Simulation summary

* dimanganese antimonide (Mn2Sb) [P4/nmm, no. 129]: PBEsol+DMFT (remark: not the ground state) largest paramagnetic-state d-shell local moment at long times 3.027 Bohr magnetons, largest instantaneous d-shell magnetic moment 3.307 Bohr magnetons
* NiZn2Ba [R-3m, no. 166]: DFT-LDA cell volume per atom 21 Å^3/atom
* LaCuGa2Al [Imm2], on the lattice of LaPtGa2Al: SCAN calculated bandgap 0.0 eV
* SnMg4SiO8 [F-43m, no. 216]: DFT (PBEsol) heat of formation -2.5 eV per atom
* CuMgO2 [Cmme, no. 67], +3% axial strain in the [010] direction: DFT (PBEsol) (remark: without LO-TO splitting) top zone-centre optical mode 519 cm⁻¹
* CdPb4Te2Se3 [Cm, no. 8]: PET-MAD-S 1.6 (machine-learned potential) heat of formation -0.6 eV per atom
* ordered Zr2Sn0.75Ge0.25 [P422, no. 89]: HSE06 hybrid DFT density of electronic states g(E) within roughly 0.4 eV on either side of the Fermi level 0.359 states/eV per atom, Voigt–Reuss–Hill shear modulus 79.19 GPa, VRH Young's modulus 192.8 GPa, elastic stiffness coefficient c11 200.7 GPa, elastic stiffness coefficient c12 71.35 GPa, elastic stiffness coefficient c13 62.37 GPa
* MoVTi2C4 [R3m, no. 160]: DFT-LDA (remark: doubtful: it includes the strain energy of another functional's geometry) heat of formation -0.6 eV per atom
* monoclinic indium(II) selenide [C2/m, no. 12]: HSE06+D3(BJ) calculated minimum direct band gap 1.928 eV; vs observed: InSe (layered): smallest direct gap 1.42 eV (optical)
* Ag2CdPt [P4mm, no. 99]: r2SCAN meta-GGA in-plane ρ_0 × λ (⊥ c) 10.64 10⁻¹⁶ Ω m², out-of-plane (c-axis) ρλ product 11.46 10⁻¹⁶ Ω m²
* Zn4OS3 [Pmn21, no. 31]: r2SCAN meta-GGA static dielectric constant ε_0 9
* VWTa2S8 [Pmm2, no. 25]: r2SCAN+D3(BJ) a 3.259 angstrom, lattice parameter b 12.22 angstrom, unit-cell parameter c 5.643 angstrom, theoretical density 6.306 g/cm3, average nearest-neighbor distance 2.412 angstrom
* Mg3TiRh4 [R-3m]: DFT-LDA density of electronic states g(E) within roughly 0.2 eV on either side of the Fermi level 0.404 states/eV per atom
* MgCd2ZnSO3 [Pm]: r2SCAN meta-GGA hole effective mass (harmonic mean over directions) 0.523 mₑ, highest Gamma-point phonon wavenumber of the calculated cell 534.2 cm⁻¹, alloy formation enthalpy from the Pm parent compounds MgCd2ZnO4 and MgCd2ZnS4 -0.233 meV per atom
* Bi2Se2IBr [Pm, no. 6]: r2SCAN+D4 calculated minimum direct band gap 1.814 eV
* CaMg2SbAs [P3m1]: DFT (PBEsol) bulk modulus B_0 47 GPa